First-principles data

According to r2SCAN+rVV10, SrSbBr (space group #11) has a mass density of 5.31 g cm⁻³, a formation energy ΔE_cp relative to the most competing phases of -35 meV per atom, a cohesive energy (E_coh) of 3.73 eV/atom and a D(E_F) of 0.01 per eV per atom. According to r2SCAN+rVV10, Al3BaSi (space group #107) has a rigidity modulus of 40 GPa and a Young's modulus (Y) of 98 GPa. At the r2SCAN meta-GGA level, Sc3Te2S2 (space group #12) shows a net magnetization of 0.00 Bohr magnetons per atom. According to r2SCAN meta-GGA, Mn2TaB4 (space group #71) has a photon-energy span of the hyperbolic band of 0.00 eV, a C*_ab of 5, a CIE L* of 79, a colour coordinate a* of 0.00, a b* color value (+ yellow, − blue) of 5 and a plasma energy (minimum over polarisation directions) of 3.74 eV.